First-principles data

Q: What does r2SCAN on r2SCAN+rVV10 geometries give for an unsupported (110) slab of rutile TiO2 (space group P42/mnm) containing 2 cation layers (bare) (remark: not checked against measurements; these methods wrongly put other TiO2 phases below rutile)?
A: The energy relative to the bulk rutile (P42/mnm) phase is 300.0 meV per cation.